Simulation summary

LiPt2Zr [Fm-3m] (at a pressure of 6 GPa) was studied in DFT (PBE), where its density of electronic states g(E) within roughly 0.2 eV on either side of the Fermi level equals 0.464 states/eV per atom and its avg. Fermi velocity v_F equals 7.590 10⁵ m/s.

B2 AuZn [Pm-3m] (-2% biaxial strain in the (001) plane) was studied in DFT (PBE), where its density of electronic states g(E) within roughly 0.2 eV on either side of the Fermi level equals 0.243 states/eV per atom, its avg. Fermi velocity v_F equals 14.45 10⁵ m/s, its strain energy equals -0.658 meV atom⁻¹ and its average of the two in-plane principal stresses (tension taken as positive) equals -0.699 GPa.

Within DFT (PBE), epsilon-FeSi-type NiSi (uniaxially strained by -4.5% along [111], zero transverse strain) (remark: doubtful: the k-mesh, or the interpolation on it, may be too coarse) is found to have a density of electronic states g(E) within roughly 0.2 eV on either side of the Fermi level of 0.323 states/eV per atom.

Bi2Ca2Zn [Ibam] was studied in RPBE, where its density of electronic states g(E) within roughly 0.2 eV on either side of the Fermi level equals 0.098 states/eV per atom.